First-principles data

* Mn2CoPtNi12 in I4/mmm: PET-OMat-S (machine-learned potential) (remark: without LO-TO splitting) highest phonon wavenumber at q = 0 (without LO–TO splitting) 282 1/cm
* ScAlN2 in P4/mmm, +1.6% biaxial strain in the (100) plane, other dimensions held: PBEsol (remark: without LO-TO splitting) highest phonon wavenumber at q = 0 (without LO–TO splitting) 593 1/cm
* NiAl2 in P-3m1: rev-vdW-DF2 (remark: without LO-TO splitting) highest phonon wavenumber at q = 0 (without LO–TO splitting) 348 1/cm
* Ru3O4 in Fd-3m: CHGNet 0.3.0 (machine-learned potential) (remark: without LO-TO splitting) highest phonon wavenumber at q = 0 (without LO–TO splitting) 638 1/cm
* lead scandium niobate (Pb2ScNbO6) in Amm2: MACE-MPA-0 (machine-learned potential) (remark: without LO-TO splitting) highest phonon wavenumber at q = 0 (without LO–TO splitting) 696 1/cm
* C15 yttrium dialuminide, on the lattice of LuAl2: PBEsol (remark: without LO-TO splitting) highest phonon wavenumber at q = 0 (without LO–TO splitting) 433 1/cm
* AlTaO4 in Pbcn, -0.8% biaxial strain in the (010) plane: MACE-MPA-0 (machine-learned potential) (remark: without LO-TO splitting) highest phonon wavenumber at q = 0 (without LO–TO splitting) 826 1/cm
* PdPt2Ni2 in Imm2: PET-OMat-S (machine-learned potential) (remark: without LO-TO splitting) highest phonon wavenumber at q = 0 (without LO–TO splitting) 221 1/cm
* zinc-blende AlP in F-43m, on the lattice of GaP: PBE (remark: without LO-TO splitting) highest phonon wavenumber at q = 0 (without LO–TO splitting) 427 1/cm [measured: unstrained AlP (zincblende, F-43m): zone-centre TO phonon = 54.62 meV (300 K)]
* PdPtSe2 in P-3m1: PBEsol (remark: without LO-TO splitting) highest phonon wavenumber at q = 0 (without LO–TO splitting) 180 1/cm
* cuprous oxide (Cu2O) in Pn-3m: PBE (remark: without LO-TO splitting) highest phonon wavenumber at q = 0 (without LO–TO splitting) 615 1/cm [measured: highest zone-centre phonon = 79 meV (Γ4- (Γ15-) mode)]
* CsCl-type cesium auride: PBE+D4 (remark: without LO-TO splitting) highest phonon wavenumber at q = 0 (without LO–TO splitting) 57 1/cm
* ZnIn2Se4 in I-4: PBEsol (remark: without LO-TO splitting) highest phonon wavenumber at q = 0 (without LO–TO splitting) 216 1/cm
* cadmium indium selenide (CdIn2Se4) in P-42m, +6.75% shear strain between [110] and [001]: PBEsol (remark: without LO-TO splitting) highest phonon wavenumber at q = 0 (without LO–TO splitting) 209 1/cm
* elpasolite Cs2LiYCl6 in Fm-3m: PBEsol (remark: without LO-TO splitting) highest phonon wavenumber at q = 0 (without LO–TO splitting) 281 1/cm
* Al4SbPAs2 in Pm, -3% biaxial strain in the (001) plane: GFN1-xTB (tight binding) (remark: without LO-TO splitting) highest phonon wavenumber at q = 0 (without LO–TO splitting) 445 1/cm